DFT results

La2RuIr3Ga4 [P-4m2, #115] | r²SCAN | N(EF) 0.53 per eV per atom
Sc3Pd2 [P4/mmm, #123] | r²SCAN | N(EF) 0.66 per eV per atom
PdPt [I41/amd, #141] | r²SCAN | N(EF) 1.14 per eV per atom
CoSnAs [P21/c] | r²SCAN | N(EF) 0.45 per eV per atom
ordered AgGa0.75Al0.25 [C2/m, #12] | r²SCAN | N(EF) 0.30 per eV per atom
FeTi3S6 [R-3, #148] | r²SCAN | N(EF) 0.35 per eV per atom
Fe13Co2 [C2/m, #12] | r²SCAN | N(EF) 0.67 per eV per atom
LaAcCuSe4 [P21/m] | r2SCAN+rVV10 | N(EF) 0.078 per eV per atom
Hf2TiZn [P4/mmm] | r²SCAN | N(EF) 0.86 per eV per atom
D03 Fe3Co [Fm-3m, #225] | r²SCAN | N(EF) 0.32 per eV per atom
Li2PtGa2 [R-3m, #166] | r²SCAN | N(EF) 0.24 per eV per atom
MgVB4 [P6/mmm, #191] | r²SCAN | N(EF) 0.18 per eV per atom
Ca5Pd2Sn [I4/mcm, #140] | r²SCAN | N(EF) 0.57 per eV per atom
Ce2AmO6 [P-3m1, #164] | r²SCAN | N(EF) 0.25 per eV per atom
RbNaPdSb2 [Cmcm] | r2SCAN+rVV10 | N(EF) 0.21 per eV per atom
Sr2In3Ge [Cm, #8] | r²SCAN | N(EF) 0.37 per eV per atom
TbCo9Si2 [I41/amd, #141] | r²SCAN | N(EF) 0.72 per eV per atom
Mg5Pd6Sn [Cmmm, #65] | r²SCAN | N(EF) 0.36 per eV per atom
Hf4NiPt [I422, #97] | r²SCAN | N(EF) 0.75 per eV per atom
La4AgC [C2/c, #15] | r²SCAN | N(EF) 1.10 per eV per atom
Sr7In3N2 [Cmmm, #65] | r²SCAN | N(EF) 0.50 per eV per atom
SrCaZnIn [F-43m, #216] | r²SCAN | N(EF) 0.58 per eV per atom
Ta4AuGaC2 [P-6m2] | r²SCAN | N(EF) 0.34 per eV per atom
Mn2Pd5Sb [Pbam, #55] | r²SCAN | N(EF) 0.40 per eV per atom